Calculated properties

formula & space group & theory & result \\
\hline
Ti5Co4Pt & P4/mmm & r2SCAN+rVV10 & atomic volume 13.7 Å^3/atom \\
HfAg3 & Pm-3m & SevenNet-0 (machine-learned potential) & modulus of rigidity (Hill average) 27.91 GPa; modulus of elasticity (Hill average) 76.77 GPa; elastic modulus C11 124.8 GPa; elastic modulus C12 91.64 GPa; elastic modulus C44 39.53 GPa; VRH Poisson's ratio 0.375 \\